DFT results

formula, space group, case, method, magnetization M [μB per atom]
SnV2S6, C2/m, moments aligned ferromagnetically, HSE06+D3(BJ), 0.22